First-principles data

DFT (r2SCAN) predicts that the (100) surface of Mg2ScZn [I4/mmm] (9.0 Å film) has an electron work function of 3.67 eV. PBEsol+D3(BJ) gives a neutral Na interstitial in Na5H4F [R-3m] (30-atom cell) (remark: doubtful) a net magnetic moment of the simulation cell (spin only) of 0.125 μ_B and a maximum site-projected spin moment of 0.009 μ_B. MACE-MPA-0 (machine-learned potential) predicts that a Be(Si) center (site 2 of 2) in orthorhombic FeSi2 (1 of 16 replaced) has a substitutional energy of 0.59 eV. DFT-PBEsol gives a V(Si)⁰ center (site 1 of 9) in C1 Si9 Sn2 [P3m1] (36-atom cell, μ_i = μ_i(pure element)) (remark: doubtful: a label or description may not fit the structure that was computed) a defect formation energy of 0.69 eV. vdW-DF3-opt2 gives the (100) surface of Ga2 Y1 Zn2 [I4/mmm] (film thickness 6.1 Å) (remark: doubtful: it includes the strain energy of another functional's geometry) an E_surf of 1.20 J/m². SG4 gives the (110) surface of Ag1 Cu4 Zn5 [P4/mmm] (film thickness 4.0 Å) (remark: doubtful: it includes the strain energy of another functional's geometry) an E_surf of 1.35 J/m². DFT (r2SCAN) predicts that a Ru(Cu) center in chalcopyrite CuGaSe2 (1 of 10 replaced) has a net magnetic moment of the simulation cell (spin only) of 3 μ_B and a maximum site-projected spin moment of 1.975 μ_B. r²SCAN+SOC gives Bi1 In1 Rh1 [F-43m] a formation energy from the elements of -0.23 eV atom⁻¹. rev-vdW-DF2 predicts that the (001) surface of Nb1 Si6 Ti2 [C222] (film thickness 19.7 Å) has a mean density of states in a window of roughly ±0.2 eV centred on E_F of 0.453 states/eV per atom. PBEsol+DMFT predicts that Cr1 S4 Se2 W2 [P3m1] has a maximum dynamically screened moment of a d shell in the paramagnetic state of 0.065 μ_B and a largest instantaneous d-shell magnetic moment of 2.018 μ_B. hybrid DFT (HSE06) predicts that a Rb(Ba) center in Ba2 Nb5 O9 [P4/mmm] (1 of 4 replaced) has a mean density of states in a window of roughly ±0.4 eV centred on E_F of 0.113 states/eV per atom. hybrid DFT (HSE06) gives As2 Ba1 Cr1 Cu1 [I-4m2] a magnetic moment per atom of 0.60 Bohr magnetons per atom. MS-B86bl gives a V(O)⁰ center (next to 4 Cr) in CaTi2O4-type MgCr2O4 (42-atom cell, μ_i = μ_i(pure element)) (remark: not the ground state; doubtful: it includes the strain energy of another functional's geometry) a defect formation energy of 4.79 eV. DFT (r2SCAN) gives a Ge(i)⁰ center in ordered Sn0.3Ge0.3Si0.4 [Cm] (30-atom cell, μ_i = μ_i(pure element)) a defect formation energy of 3.54 eV. DFT (r2SCAN) gives the (10-10) surface of Ca2 Pd3 Sb1 [P6_3/mmc] (film thickness 4.8 Å) a mean density of states in a window of roughly ±0.2 eV centred on E_F of 0.626 states/eV per atom. rev-vdW-DF2 predicts that a neutral Al vacancy (8-fold site) in RhAl3 [P42/mnm] (32-atom cell, Rh-rich) (remark: doubtful: it includes the strain energy of another functional's geometry) has a defect formation energy of 0.94 eV.